Calculated properties

[r2SCAN+U] CsCaTiF6 (C2/m): magnitude of C_Q(Ca) = 3.13 MHz, maximum calcium nuclear quadrupole resonance (NQR) frequency = 0.657 MHz
[r2SCAN+rVV10] Cs2TlRuI6 (R-3): magnitude of C_Q(I) = 855 MHz, maximum iodine nuclear quadrupole resonance (NQR) frequency = 256 MHz
[DFT (r2SCAN)] Mg3MnTa2N6 (C2/m): magnitude of C_Q(Ta) = 353 MHz, maximum tantalum nuclear quadrupole resonance (NQR) frequency = 73.0 MHz
[r2SCAN+rVV10] C20H32Cl2CuN4O12 (P-1): magnitude of C_Q(Cl) = 4.49 MHz, maximum chlorine nuclear quadrupole resonance (NQR) frequency = 2.29 MHz
[DFT (r2SCAN)] La2Zn4InSi3 (P-4m2): magnitude of C_Q(In) = 297 MHz, maximum indium nuclear quadrupole resonance (NQR) frequency = 49.6 MHz
[DFT (r2SCAN)] InAlWO6 (P-31c): magnitude of C_Q(Al) = 0.095 MHz, maximum aluminum nuclear quadrupole resonance (NQR) frequency = 0.029 MHz, principal component of the electric field gradient at the tungsten site = 14.0 ×10²¹ V/m², (V_xx − V_yy)/V_zz at the W site = 0.00, principal component of the electric field gradient at the oxygen site = 4.07 ×10²¹ V/m², (V_xx − V_yy)/V_zz at the O site = 0.68
[DFT (r2SCAN)] MgVZn6 (P4/mmm): magnitude of C_Q(V) = 2.71 MHz, maximum vanadium nuclear quadrupole resonance (NQR) frequency = 0.522 MHz
[DFT (r2SCAN)] Nb2CoNi3 (P6_3/mmc): magnitude of C_Q(Co) = 15.1 MHz, maximum cobalt nuclear quadrupole resonance (NQR) frequency = 3.24 MHz, principal component of the electric field gradient at the nickel site = 0.53 ×10²¹ V/m², (V_xx − V_yy)/V_zz at the Ni site = 0.91, magnitude of C_Q(Ni) = 2.08 MHz, maximum nickel nuclear quadrupole resonance (NQR) frequency = 1.18 MHz
[DFT (r2SCAN)] CaZrCu4Al2 (P-6m2): magnitude of C_Q(Zr) = 16.9 MHz, maximum zirconium nuclear quadrupole resonance (NQR) frequency = 5.07 MHz, principal component of the electric field gradient at the aluminum site = 3.80 ×10²¹ V/m², (V_xx − V_yy)/V_zz at the Al site = 0.00, magnitude of C_Q(Al) = 13.5 MHz, maximum aluminum nuclear quadrupole resonance (NQR) frequency = 4.04 MHz
[DFT (r2SCAN)] HfMoAl (Imma): magnitude of C_Q(Mo) = 1.84 MHz, maximum molybdenum nuclear quadrupole resonance (NQR) frequency = 0.550 MHz, principal component of the electric field gradient at the aluminum site = 3.22 ×10²¹ V/m², (V_xx − V_yy)/V_zz at the Al site = 0.95, magnitude of C_Q(Al) = 11.4 MHz, maximum aluminum nuclear quadrupole resonance (NQR) frequency = 3.05 MHz
[DFT (r2SCAN)] La8MgGa2 (Immm): magnitude of C_Q(Ga) = 12.5 MHz, maximum gallium nuclear quadrupole resonance (NQR) frequency = 6.45 MHz
[DFT (r2SCAN)] Ti3BBi (P6_3/mmc): magnitude of C_Q(B) = 0.740 MHz, maximum boron nuclear quadrupole resonance (NQR) frequency = 0.370 MHz, principal component of the electric field gradient at the bismuth site = 6.75 ×10²¹ V/m², (V_xx − V_yy)/V_zz at the Bi site = 0.00, magnitude of C_Q(Bi) = 68.9 MHz, maximum bismuth nuclear quadrupole resonance (NQR) frequency = 11.5 MHz
[DFT (r2SCAN)] Ba2Pt4InGa3 (P-4m2): magnitude of C_Q(In) = 13.0 MHz, maximum indium nuclear quadrupole resonance (NQR) frequency = 2.17 MHz
[DFT (r2SCAN)] Eu(OH)Br (C2/m): magnitude of C_Q(O) = 7.85 MHz, maximum oxygen nuclear quadrupole resonance (NQR) frequency = 2.35 MHz, principal component of the electric field gradient at the hydrogen site = 4.46 ×10²¹ V/m², (V_xx − V_yy)/V_zz at the H site = 0.00, magnitude of C_Q(H) = 0.308 MHz, maximum hydrogen nuclear quadrupole resonance (NQR) frequency = 0.232 MHz
[DFT (r2SCAN)] LaNiGaN (P4/nmm): magnitude of C_Q(Ni) = 1.36 MHz, maximum nickel nuclear quadrupole resonance (NQR) frequency = 0.682 MHz, principal component of the electric field gradient at the gallium site = -5.60 ×10²¹ V/m², (V_xx − V_yy)/V_zz at the Ga site = 0.00, magnitude of C_Q(Ga) = 23.1 MHz, maximum gallium nuclear quadrupole resonance (NQR) frequency = 11.6 MHz
[DFT (r2SCAN)] Y2CoZn (Amm2): magnitude of C_Q(Zn) = 17.3 MHz, maximum zinc nuclear quadrupole resonance (NQR) frequency = 4.75 MHz
[r2SCAN+rVV10] KNaZrCl6 (P-31c): magnitude of C_Q(Na) = 0.499 MHz, maximum sodium nuclear quadrupole resonance (NQR) frequency = 0.249 MHz, principal component of the electric field gradient at the zirconium site = -0.35 ×10²¹ V/m², (V_xx − V_yy)/V_zz at the Zr site = 0.00, magnitude of C_Q(Zr) = 1.48 MHz, maximum zirconium nuclear quadrupole resonance (NQR) frequency = 0.445 MHz
[r2SCAN+rVV10] BaLaAuTe2S (Cmcm): magnitude of C_Q(La) = 21.3 MHz, maximum lanthanum nuclear quadrupole resonance (NQR) frequency = 4.54 MHz, principal component of the electric field gradient at the tellurium site = 27.9 ×10²¹ V/m², (V_xx − V_yy)/V_zz at the Te site = 0.11, principal component of the electric field gradient at the sulfur site = 8.36 ×10²¹ V/m², (V_xx − V_yy)/V_zz at the S site = 0.77
[DFT (r2SCAN)] La2Pt4GeSb3 (P-4m2): magnitude of C_Q(Ge) = 35.4 MHz, maximum germanium nuclear quadrupole resonance (NQR) frequency = 5.90 MHz
[DFT (r2SCAN)] CaMgAu4Sn2 (R-3m): magnitude of C_Q(Mg) = 3.27 MHz, maximum magnesium nuclear quadrupole resonance (NQR) frequency = 0.982 MHz, principal component of the electric field gradient at the tin site = 7.86 ×10²¹ V/m², (V_xx − V_yy)/V_zz at the Sn site = 0.00
[DFT (r2SCAN)] La2HfCo9 (R-3m): magnitude of C_Q(Hf) = 1672 MHz, maximum hafnium nuclear quadrupole resonance (NQR) frequency = 358 MHz
[DFT (r2SCAN)] SrMnCoP2 (I-4m2): magnitude of C_Q(Mn) = 21.3 MHz, maximum manganese nuclear quadrupole resonance (NQR) frequency = 6.39 MHz, principal component of the electric field gradient at the cobalt site = -1.56 ×10²¹ V/m², (V_xx − V_yy)/V_zz at the Co site = 0.00, magnitude of C_Q(Co) = 15.9 MHz, maximum cobalt nuclear quadrupole resonance (NQR) frequency = 3.40 MHz
[DFT (r2SCAN)] SrNi2Al3 (Cmcm): magnitude of C_Q(Ni) = 8.32 MHz, maximum nickel nuclear quadrupole resonance (NQR) frequency = 4.50 MHz
[DFT (r2SCAN)] PdSb2O6 (P-31m): magnitude of C_Q(O) = 7.22 MHz, maximum oxygen nuclear quadrupole resonance (NQR) frequency = 2.14 MHz
[DFT (r2SCAN)] LiSb3O4Br2 (Amm2): magnitude of C_Q(O) = 4.19 MHz, maximum oxygen nuclear quadrupole resonance (NQR) frequency = 1.24 MHz
[DFT (r2SCAN)] Sr2MgSn6 (P-3m1): magnitude of C_Q(Mg) = 3.83 MHz, maximum magnesium nuclear quadrupole resonance (NQR) frequency = 1.15 MHz, principal component of the electric field gradient at the tin site = -10.6 ×10²¹ V/m², (V_xx − V_yy)/V_zz at the Sn site = 0.91
[r2SCAN+U+rVV10] CoOF3 (C2/m): magnitude of C_Q(O) = 8.55 MHz, maximum oxygen nuclear quadrupole resonance (NQR) frequency = 2.56 MHz
[DFT (r2SCAN)] Ni9Zn2Al (P4/mmm): magnitude of C_Q(Al) = 0.631 MHz, maximum aluminum nuclear quadrupole resonance (NQR) frequency = 0.189 MHz
[DFT (r2SCAN)] BaZrWO6 (P-31c): magnitude of C_Q(Zr) = 9.02 MHz, maximum zirconium nuclear quadrupole resonance (NQR) frequency = 2.71 MHz, principal component of the electric field gradient at the tungsten site = -6.28 ×10²¹ V/m², (V_xx − V_yy)/V_zz at the W site = 0.00, principal component of the electric field gradient at the oxygen site = -1.88 ×10²¹ V/m², (V_xx − V_yy)/V_zz at the O site = 0.56
[DFT (r2SCAN)] Ba2Pt5Ge4 (Cmce): magnitude of C_Q(Ge) = 38.5 MHz, maximum germanium nuclear quadrupole resonance (NQR) frequency = 6.35 MHz
[DFT (r2SCAN)] MgAu5Bi (P4/mmm): magnitude of C_Q(Bi) = 123 MHz, maximum bismuth nuclear quadrupole resonance (NQR) frequency = 20.6 MHz
[DFT (r2SCAN)] ordered CaIn0.5Ga0.5F4 (P2/m): magnitude of C_Q(In) = 160 MHz, maximum indium nuclear quadrupole resonance (NQR) frequency = 25.8 MHz, principal component of the electric field gradient at the gallium site = 3.92 ×10²¹ V/m², (V_xx − V_yy)/V_zz at the Ga site = 0.16, magnitude of C_Q(Ga) = 16.2 MHz, maximum gallium nuclear quadrupole resonance (NQR) frequency = 8.15 MHz